the hexagonal RbMo3Te3(0001) surface in P63/m, No. 176 (4.6-Å-thick slab) was studied in DFT-PBEsol, where its valence band maximum below the vacuum level equals 4.50 eV.

Within DFT-r2SCAN, rhombohedral InAl3O6 in R3, No. 146 is found to have a theoretical widest band gap in the vicinity of the Fermi level of 4.197 eV and a theoretical E_LUMO − E_HOMO of 4.197 eV.

A neutral In vacancy (site 1 of 2) in In2AlN3 in P3m1 (24-atom cell) was studied in DFT-r2SCAN (remark: doubtful), where its largest local magnetic moment (spin contribution) equals 0.554 Bohr magnetons.

A 2D sheet of 1T-hafnium(IV) selenide (2 ML) was studied in WC, where its valence band maximum below the vacuum level equals 5.63 eV.

In substituting for Sn in SnZnSeTe in R3m (1 in 7) was studied in DFT-PBEsol, where its density of states within about 0.4 eV of the Fermi energy equals 0.252 states/eV per atom.

Within GFN1-xTB (tight binding), Sn3Si5 in P-43m is found to have a G_VRH of 25.66 GPa, a Young's modulus (Voigt–Reuss–Hill average) of 68.88 GPa, a highest Γ-point phonon frequency of the simulation cell of 436.5 cm^-1 and a mixing energy relative to Si and Sn in the Fd-3m structure of 144.7 meV atom⁻¹.

CaCu5-type LaCu5 in P6/mmm was studied in DFT-r2SCAN, where its a-axis length equals 5.146 Å and its lattice constant c equals 4.074 Å. Experimentally, it has a = 5.169 Å (CaCu5 type).

Within DFT-PBEsol, a neutral vacancy on the S sublattice in a sheet of VS2 (vanadium(IV) sulfide) (36-atom supercell) is found to have a thickness t measured between outermost atomic centres of 3.116 Å, a mean radial shift ⟨Δr⟩ of the defect's first neighbours (negative if inward) of 0.396 Å and a greatest distance moved by any host atom of 0.400 Å.

Within DFT-PBEsol, Bi substituting for Si in orthorhombic SnSiO4 in Cmmm, No. 65 (1-in-4 replacement) (remark: doubtful) is found to have a total magnetization of the cell of 0.149 Bohr magnetons and a largest local magnetic moment (spin contribution) of 0.034 Bohr magnetons.

rock-salt scandium monocarbide in Fm-3m, No. 225 was studied in DFT-r2SCAN, where its a-axis length equals 4.678 Å.

monoclinic Zn3GaBN4 in Cc, No. 9 was studied in PET-OMAD-S+D3(BJ) (machine-learned potential), where its volume per atom equals 12.0 A^3/atom.

Within HSE06@PBE, a thin film exposing the (110) face of InAs (indium(III) arsenide) (slab thickness of about 11 Å) is found to have a theoretical Eg^dir of 1.039 eV.

the orthorhombic BaCaSi4(1 1 0) surface in C2221, No. 20 (19.5-Å-thick slab) was studied in DFT-PBEsol, where its work function φ equals 2.73 eV.

the orthorhombic K2Au2GeSe4(0 1 0) surface in Fddd, No. 70 (14.0-Å-thick slab) was studied in DFT-r2SCAN, where its theoretical VBM–CBM gap equals 1.72 eV.

Within PET-OMAD-S (machine-learned potential), tetragonal HfTa2C3 in I4/mmm, No. 139 is found to have a G_VRH of 163.1 GPa, a Young's modulus (Voigt–Reuss–Hill average) of 410.0 GPa, an elastic stiffness coefficient c11 of 487.3 GPa, an elastic stiffness coefficient c12 of 246.6 GPa, an elastic stiffness coefficient c13 of 105.2 GPa and an elastic stiffness coefficient c33 of 639.1 GPa.

monoclinic NbSnS3Se in Cm, No. 8 was studied in r²SCAN+D3(BJ), where its formation energy equals -0.81 eV/atom.